{"compound": "orthorhombic Sn4Ni4La3", "space_group": "Immm", "method": "r²SCAN", "La 5d orbital occupancy per atom": 2.1, "EF-referenced center of mass of the occupied La 5d partial DOS [eV]": -2.11, "La 4f orbital occupancy per atom": 0.2, "EF-referenced center of mass of the occupied La 4f partial DOS [eV]": -1.38, "Ni 3d orbital occupancy per atom": 8.9, "EF-referenced center of mass of the occupied Ni 3d partial DOS [eV]": -1.52}